hydroxylated (0001) slab of hexagonal La2O3 (OH coverage: 10.0 nm⁻²), N atom (in C6H17HfN2O; bonded to 2 C and Hf; accepting an H bond from O; one of 2 alike) of the adsorbed product of the step O-Hf(NEtMe)3* + H2O → O-Hf(NEtMe)2(OH)* + HNEtMe (earlier: Hf(NEtMe)4 binds at O-H and loses NEtMe as HNEtMe), 0.83 nm⁻² coverage by r2SCAN ΔSCF on r2SCAN+rVV10 geometries (remark: not checked against measurements; one of several forms of this termination; the surface is metastable, as it has a lower form; the product may have lower forms) => initial-state part of the N 1s shift (relative to N bonded to 2 C and Hf in gaseous Hf(NEtMe)4) -1.12 eV